Simulation summary

Formula; Space group; Functional; Result
monoclinic Ca2Ag2Ga; No. 12; DFT-r2SCAN; "electric field gradient Vzz at Ga 5.33 ×10²¹ V/m²; electric field gradient asymmetry η at the gallium nucleus 0.41; Ga quadrupolar coupling constant CQ (absolute value) 22.0 MHz; highest pure quadrupole resonance frequency of gallium 11.3 MHz"
AgNiF4; Cmmm; DFT-HSE06; calculated lowest direct bandgap 1.38 eV
rhombohedral Sc4ZrAl2; No. 166; DFT-r2SCAN; "C11 130 GPa; C12 66.0 GPa; C13 33.4 GPa; C33 114 GPa; C44 49.3 GPa; C14 19.2 GPa"
triclinic K2PbP2O7; No. 2; DFT-HSE06; "calculated lowest direct bandgap 5.75 eV; calculated band gap including spin-orbit coupling 5.26 eV; calculated SOC-corrected minimum direct gap 5.33 eV"
tetragonal La2Pd4Ga3Al; No. 115; DFT-r2SCAN; "Al quadrupolar coupling constant CQ (absolute value) 2.54 MHz; highest pure quadrupole resonance frequency of aluminum 0.763 MHz"
orthorhombic Sc11Ni4Al9; No. 65; DFT-r2SCAN; "electric field gradient Vzz at Ni 5.59 ×10²¹ V/m²; electric field gradient asymmetry η at the nickel nucleus 0.76; Ni quadrupolar coupling constant CQ (absolute value) 21.9 MHz; highest pure quadrupole resonance frequency of nickel 12.0 MHz"
cubic CsPdF3; No. 221; DFT-r2SCAN; "energy above hull (E_hull) 0.0 meV/atom; cohesive energy of the solid 3.63 eV atom⁻¹; density ρ 5.90 g/cc"
rhombohedral ordered YSb0.5P0.5; No. 166; r2SCAN+rVV10; "electric field gradient Vzz at Y 0.17 ×10²¹ V/m²; electric field gradient asymmetry η at the yttrium nucleus 0.00; electric field gradient Vzz at Sb -0.74 ×10²¹ V/m²; electric field gradient asymmetry η at the antimony nucleus 0.00; Sb quadrupolar coupling constant CQ (absolute value) 9.66 MHz; highest pure quadrupole resonance frequency of antimony 2.90 MHz"
Sc2Ti2CSb2; I4/mmm; DFT-r2SCAN; "shear modulus μ 53.8 GPa; elastic modulus 135 GPa; negative ratio of transverse to axial strain 0.26; density ρ 5.58 g/cc; hydrostatic bulk modulus 93.4 GPa; universal anisotropy index (5G_V/GR + KV/KR − 6) 0.55"
hexagonal Y10Ge3As3; No. 189; DFT-r2SCAN; ρλ figure of merit along the worst transport axis 36.2 ×10⁻¹⁶ Ω m²
orthorhombic Ca2NiGe3; No. 69; DFT-r2SCAN; "shear modulus μ 43.0 GPa; elastic modulus 106 GPa; negative ratio of transverse to axial strain 0.23; density ρ 4.68 g/cc; hydrostatic bulk modulus 61.4 GPa; universal anisotropy index (5G_V/GR + KV/KR − 6) 0.70"
triclinic C17H18N2S2; No. 2; r2SCAN+rVV10; calculated band gap Eg 3.44 eV
tetragonal Sr2Au5Zn2; No. 123; DFT-r2SCAN; "interband imaginary permittivity ε″ at 0.5 eV 52; interband imaginary permittivity ε″ at 0.75 eV 42; interband imaginary permittivity ε″ at 1 eV 38; interband imaginary permittivity ε″ at 1.25 eV 33; interband imaginary permittivity ε″ at 1.5 eV 22; interband imaginary permittivity ε″ at 2 eV 14"
TlAgUSe3; Cmcm; r2SCAN+rVV10; ΔHf -0.97 eV atom⁻¹
orthorhombic PdCuAl; No. 63; DFT-r2SCAN; bulk modulus 165 GPa
monoclinic CsZnPS4; No. 11; r2SCAN+rVV10; occupied S 3p band centre relative to the VBM -2.49 eV